| formula | space group | theory | result |
|---|---|---|---|
| Sr2IrN2 (strontium iridium nitride) | I4/mmm | r2SCAN | electron occupation of the 5d subshell per iridium atom 7.4; occupied Ir 5d band center relative to the Fermi level -3.45 eV; electron occupation of the 2p subshell per nitrogen atom 4.4; occupied N 2p band center relative to the Fermi level -3.71 eV |
| Ca-Pt-Ag-Sn compound Ca2Pt4AgSn3 | P-4m2 | r2SCAN | electron occupation of the 5p subshell per tin atom 3.0; occupied Sn 5p band center relative to the Fermi level -3.60 eV |
| In-Ga compound InGa8 | I4/mmm | r2SCAN | electron occupation of the 5s subshell per indium atom 1.1; occupied In 5s band center relative to the Fermi level -4.77 eV; electron occupation of the 5p subshell per indium atom 1.7; occupied In 5p band center relative to the Fermi level -4.57 eV; electron occupation of the 4s subshell per gallium atom 1.3; occupied Ga 4s band center relative to the Fermi level -5.11 eV |
| Ba2BiInS5 (barium bismuth indium sulfide) | Cmc21 | r²SCAN+rVV10 | electron occupation of the 5p subshell per barium atom 6.0; Ba 5p-band center vs. VBM (occupied states) -12.00 eV; electron occupation of the 6s subshell per bismuth atom 1.9; Bi 6s-band center vs. VBM (occupied states) -9.64 eV; electron occupation of the 6p subshell per bismuth atom 2.2; electron occupation of the 5s subshell per indium atom 1.0 |